monoclinic Ba3AsP (space group #14) by r2SCAN+rVV10 => elastic tensor component C46 1.9 GPa
Sb4As2Se3 (space group C2/m) by r2SCAN+rVV10 => elastic tensor component C11 44.9 GPa, elastic tensor component C12 30.5 GPa, elastic tensor component C13 26.0 GPa, elastic tensor component C22 95.7 GPa, elastic tensor component C23 11.6 GPa, elastic tensor component C33 82.8 GPa
CaZnSi2O6 (space group C2/c) by r²SCAN => elastic tensor component C46 5.6 GPa
BeGeAsP (space group Cc) by r²SCAN => elastic tensor component C44 77.7 GPa, elastic tensor component C55 77.7 GPa, elastic tensor component C66 47.8 GPa, elastic tensor component C15 0.3 GPa, elastic tensor component C25 -0.3 GPa, elastic tensor component C35 -0.6 GPa
monoclinic Al2In4Ca3 (space group #12) by r²SCAN => elastic tensor component C44 32.1 GPa, elastic tensor component C55 21.9 GPa, elastic tensor component C66 37.2 GPa, elastic tensor component C15 -19.1 GPa, elastic tensor component C25 0.1 GPa, elastic tensor component C35 -19.2 GPa
orthorhombic vanadium pentoxide (space group #43) by r²SCAN (remark: elastically unstable) => elastic tensor component C44 -0.9 GPa, elastic tensor component C55 9.1 GPa, elastic tensor component C66 0.0 GPa
pentahydroborite (CaB2O(OH)6·2H2O) by r2SCAN+rVV10 => elastic tensor component C44 20.5 GPa, elastic tensor component C55 26.0 GPa, elastic tensor component C66 25.0 GPa, elastic tensor component C14 -1.7 GPa, elastic tensor component C15 2.1 GPa, elastic tensor component C16 -1.4 GPa
orthorhombic Cr3Rb2As3 (space group #38) by r²SCAN => elastic tensor component C11 106 GPa, elastic tensor component C12 10.2 GPa, elastic tensor component C13 8.6 GPa, elastic tensor component C22 55.1 GPa, elastic tensor component C23 15.6 GPa, elastic tensor component C33 55.5 GPa
Mo3NiPtN (space group P213) by r²SCAN => elastic tensor component C11 486 GPa, elastic tensor component C12 215 GPa, elastic tensor component C44 157 GPa
C7H17NaO10 (space group P21) by r2SCAN+rVV10 => elastic tensor component C44 11.6 GPa, elastic tensor component C55 11.7 GPa, elastic tensor component C66 19.7 GPa, elastic tensor component C15 2.9 GPa, elastic tensor component C25 -5.9 GPa, elastic tensor component C35 6.8 GPa
orthorhombic RuOCl2 (space group #71) by r2SCAN+rVV10 => elastic tensor component C11 131 GPa, elastic tensor component C12 17.0 GPa, elastic tensor component C13 26.0 GPa, elastic tensor component C22 463 GPa, elastic tensor component C23 10.7 GPa, elastic tensor component C33 29.4 GPa
Ba3MnN3 (space group P63/m) by r²SCAN => elastic tensor component C11 61.0 GPa, elastic tensor component C12 12.1 GPa, elastic tensor component C13 35.7 GPa, elastic tensor component C33 103 GPa, elastic tensor component C44 22.9 GPa
monoclinic Y15CaO24 (space group #5) by r²SCAN => elastic tensor component C46 -2.0 GPa
monoclinic Ir3Ni (space group #12) by r²SCAN => elastic tensor component C11 623 GPa, elastic tensor component C12 150 GPa, elastic tensor component C13 181 GPa, elastic tensor component C22 624 GPa, elastic tensor component C23 212 GPa, elastic tensor component C33 546 GPa
Zr3Pt4Si4 (space group Immm) by r²SCAN => elastic tensor component C44 93.7 GPa, elastic tensor component C55 94.3 GPa, elastic tensor component C66 103 GPa
cubic Rh4Mn3Hf (space group #229) by r²SCAN => elastic tensor component C11 279 GPa, elastic tensor component C12 137 GPa, elastic tensor component C44 98.7 GPa
monoclinic Cu3Te2O6Br2 (space group #12) by r2SCAN+rVV10 => elastic tensor component C46 -4.1 GPa
monoclinic Zn2Pd4Sr3 (space group #12) by r²SCAN => elastic tensor component C46 7.4 GPa
monoclinic Cs3GeTe3 (space group #15) by r2SCAN+rVV10 => elastic tensor component C11 28.3 GPa, elastic tensor component C12 8.9 GPa, elastic tensor component C13 8.8 GPa, elastic tensor component C22 26.6 GPa, elastic tensor component C23 4.9 GPa, elastic tensor component C33 21.3 GPa
orthorhombic mercury(II) metavanadate (space group #61) by r²SCAN => elastic tensor component C44 52.0 GPa, elastic tensor component C55 55.2 GPa, elastic tensor component C66 55.3 GPa
tetragonal AlAu2MgSr (space group #119) by r²SCAN => elastic tensor component C11 82.2 GPa, elastic tensor component C12 58.0 GPa, elastic tensor component C13 57.9 GPa, elastic tensor component C33 95.6 GPa, elastic tensor component C44 29.6 GPa, elastic tensor component C66 22.1 GPa
monoclinic In5Bi3S12 (space group #12) by r²SCAN => elastic tensor component C46 0.4 GPa
InAlP2Se8 (space group P222) by r2SCAN+rVV10 (remark: elastically unstable) => elastic tensor component C11 53.7 GPa, elastic tensor component C12 0.3 GPa, elastic tensor component C13 8.9 GPa, elastic tensor component C22 50.8 GPa, elastic tensor component C23 6.1 GPa, elastic tensor component C33 11.4 GPa
Bi4Te5Se (space group C2/m) by r2SCAN+rVV10 => elastic tensor component C46 -7.8 GPa